Calculated properties

Within OFR2, hexagonal SbS (P63mc) (remark: doubtful: it includes the strain energy of another functional's geometry) is found to have an energy relative to the P-3m1 structure of 441.1 meV/atom.
Within MACE-MPA-0 (machine-learned potential), Nb2CSe2 (R-3m) (started as R-3m) (remark: doubtful: it includes the strain energy of another functional's geometry) is found to have an energy relative to the P-3m1 structure of 1.22 meV/atom.
Within r²SCAN, monoclinic Ge3Sn4 (C2/m) is found to have an energy relative to the P-3m1 structure of 16.65 meV/atom.
cubic zinc diarsenide (ZnAs2) (Pa-3) was studied in LDA (remark: doubtful), where its energy relative to the P-3m1 structure equals 29.98 meV/atom.
Within rev-vdW-DF2, B8 magnesium telluride is found to have an energy relative to the P-3m1 structure of -41.04 meV/atom.
cubic nickel dioxide (NiO2) (Fm-3m) was studied in MS0 (remark: doubtful: it includes the strain energy of another functional's geometry), where its energy relative to the P-3m1 structure equals 709.1 meV/atom.
Sc2CI2 (R-3m) (started as R-3m) was studied in SCAN+rVV10, where its energy relative to the P-3m1 structure equals 0.49 meV/atom.
trigonal Ti6In2O (P-3m1) (started as C2/m) was studied in MACE-MPA-0 (machine-learned potential), where its energy relative to the P-3m1 structure equals 0.00 meV/atom.
Within HSE06, rhombohedral strontium arsenide (Sr3As2) (R-3c) (remark: doubtful: it includes the strain energy of another functional's geometry) is found to have an energy relative to the P-3m1 structure of 5.48 meV/atom.
Within SevenNet-0 (machine-learned potential), orthorhombic Ag3In2 (Fddd) is found to have an energy relative to the P-3m1 structure of 4.36 meV/atom.
cubic Mg2Cu (Fm-3m) was studied in RPA@r2SCAN, where its energy relative to the P-3m1 structure equals -26.34 meV/atom.
monoclinic PdAuAl2 (C2/m) was studied in HSE06 (remark: doubtful: it includes the strain energy of another functional's geometry), where its energy relative to the P-3m1 structure equals -99.81 meV/atom.